Calculated properties

Task: estimate the PBEsol+DMFT result for a (001) film of Ni4Al (about 7 Å thick, with In for the outermost Al).
Answer: largest local d moment surviving at long times in the paramagnet 0.295 μ_B, largest instantaneous d-shell magnetic moment 1.004 μ_B and quasiparticle mass enhancement factor m*/mb 2.045

Task: estimate the PBEsol+DMFT result for LaCoC in P4₂/mmc, #131.
Answer: largest local d moment surviving at long times in the paramagnet 0.703 μ_B and largest instantaneous d-shell magnetic moment 1.549 μ_B

Q: What does PBEsol+DMFT give for Sn_In in Mg₂RuIn in P6₃/mmc, #194 (1-in-8 replacement)?
A: The largest local d moment surviving at long times in the paramagnet is 0.101 μ_B and the largest instantaneous d-shell magnetic moment is 1.345 μ_B.

Task: estimate the PBEsol+DMFT result for C_N (site 2 of 7) in Cr₂Ti₃Hf₂N₇ in R3m, #160 (4.76% C-doped).
Answer: largest local d moment surviving at long times in the paramagnet 2.142 μ_B and largest instantaneous d-shell magnetic moment 2.578 μ_B

Task: estimate the PBEsol+DMFT result for a neutral Gd vacancy in GdPd2O4 in I41/a (28-atom cell).
Answer: largest local d moment surviving at long times in the paramagnet 0.340 μ_B and largest instantaneous d-shell magnetic moment 1.201 μ_B

Q: What does PBEsol+DMFT give for a neutral Mn-on-Au antisite (site 2 of 3) in MnAu7 in I4/mmm (32-atom cell)?
A: The largest local d moment surviving at long times in the paramagnet is 3.912 μ_B and the largest instantaneous d-shell magnetic moment is 3.995 μ_B.

Q: What does PBEsol+DMFT give for Pd_Co (12-fold site) in GdCo₉Si₂ in I4₁/amd, #141 (1-in-18 replacement)?
A: The largest local d moment surviving at long times in the paramagnet is 0.414 μ_B and the largest instantaneous d-shell magnetic moment is 1.482 μ_B.

Q: What does PBEsol+DMFT give for Cr_Mn in Nb₃MnS₆ in P6₃22, #182 (1-in-4 replacement)?
A: The largest local d moment surviving at long times in the paramagnet is 4.281 μ_B and the largest instantaneous d-shell magnetic moment is 4.348 μ_B.

Task: estimate the PBEsol+DMFT result for Mn_Mg in MgTb in Pm-3m, #221 (6.25% Mn-doped).
Answer: largest local d moment surviving at long times in the paramagnet 3.320 μ_B and largest instantaneous d-shell magnetic moment 3.507 μ_B

Task: estimate the PBEsol+DMFT result for a slab cut parallel to the (110) plane of VCoAs (slab thickness of about 8 Å, indexed in the ordered cell, Co atoms nearest the surface replaced with Fe).
Answer: largest local d moment surviving at long times in the paramagnet 0.636 μ_B, largest instantaneous d-shell magnetic moment 2.010 μ_B and quasiparticle mass enhancement factor m*/mb 1.513

Q: What does PBEsol+DMFT give for HfCrN in P4/nmm, #129?
A: The largest local d moment surviving at long times in the paramagnet is 0.331 μ_B, the largest instantaneous d-shell magnetic moment is 2.004 μ_B and the quasiparticle mass enhancement factor m*/mb is 1.367.

Q: What does PBEsol+DMFT give for the (010) surface of MgPdF4 in Cmmm (10.0 Å film)?
A: The largest local d moment surviving at long times in the paramagnet is 1.891 μ_B and the largest instantaneous d-shell magnetic moment is 1.920 μ_B.

Q: What does PBEsol+DMFT give for the (001) face of Co₄Ni in C2/m, #12 (d_slab = 10.5 Å)?
A: The largest local d moment surviving at long times in the paramagnet is 1.369 μ_B, the largest instantaneous d-shell magnetic moment is 1.796 μ_B and the quasiparticle mass enhancement factor m*/mb is 2.734.

Task: estimate the PBEsol+DMFT result for YNi₂Al₂ in I4/mmm, #139.
Answer: largest local d moment surviving at long times in the paramagnet 0.056 μ_B, largest instantaneous d-shell magnetic moment 0.986 μ_B and quasiparticle mass enhancement factor m*/mb 1.140

Q: What does PBEsol+DMFT give for Mn₅Fe₂ in C2/c, #15?
A: The largest local d moment surviving at long times in the paramagnet is 0.355 μ_B, the largest instantaneous d-shell magnetic moment is 2.061 μ_B and the quasiparticle mass enhancement factor m*/mb is 1.480.

Q: What does PBEsol+DMFT give for Cr_V (site 1 of 2) in W₂V₂S₇Se in P1, #1 (1-in-4 replacement)?
A: The largest local d moment surviving at long times in the paramagnet is 1.194 μ_B and the largest instantaneous d-shell magnetic moment is 2.241 μ_B.

Q: What does PBEsol+DMFT give for C substituting for N (site 2 of 2) in TaCrN in P31m (1 in 9)?
A: The largest local d moment surviving at long times in the paramagnet is 0.496 μ_B and the largest instantaneous d-shell magnetic moment is 2.077 μ_B.

Task: estimate the PBEsol+DMFT result for CoPd₂ in Immm, #71.
Answer: largest local d moment surviving at long times in the paramagnet 1.896 μ_B and largest instantaneous d-shell magnetic moment 2.001 μ_B

Q: What does PBEsol+DMFT give for a slab cut parallel to the (100) plane of MoFePtNi (ca. 7 Å thick)?
A: The largest local d moment surviving at long times in the paramagnet is 2.441 μ_B and the largest instantaneous d-shell magnetic moment is 2.708 μ_B.

Q: What does PBEsol+DMFT give for Ca₂Ni₃P₄ in P-4m2, #115?
A: The largest local d moment surviving at long times in the paramagnet is 0.070 μ_B and the largest instantaneous d-shell magnetic moment is 0.984 μ_B.

Task: estimate the PBEsol+DMFT result for V₃SnSe₈ in P-3m1, #164.
Answer: largest local d moment surviving at long times in the paramagnet 0.902 μ_B, largest instantaneous d-shell magnetic moment 2.003 μ_B and quasiparticle mass enhancement factor m*/mb 1.760

Q: What does PBEsol+DMFT give for the (110) face of MgAgAs-type ErNiSb (d_slab = 6.6 Å)?
A: The largest local d moment surviving at long times in the paramagnet is 0.081 μ_B, the largest instantaneous d-shell magnetic moment is 0.966 μ_B and the quasiparticle mass enhancement factor m*/mb is 1.149.

Q: What does PBEsol+DMFT give for a slab cut parallel to the (100) plane of Sc₄TiAs₅ (roughly 8 Å in thickness, corresponding to a {310} face of the cubic parent)?
A: The largest local d moment surviving at long times in the paramagnet is 0.222 μ_B, the largest instantaneous d-shell magnetic moment is 1.592 μ_B and the quasiparticle mass enhancement factor m*/mb is 1.114.

Task: estimate the PBEsol+DMFT result for FeAl in Pm-3m.
Answer: largest local d moment surviving at long times in the paramagnet 0.559 μ_B and largest instantaneous d-shell magnetic moment 1.722 μ_B